* tetragonal N3 Nb4 (space group I4/mmm), magnesium diffusion by exchange with a vacancy, Nb-site substitutional–vacancy pair, vacancy also on the Nb site: r2SCAN magnetic moment of Mg in the lowest-energy state 0 μ_B, ground-state relaxation volume -4.1 Å³, minimum Mg-N distance in the ground state 2.17 angstrom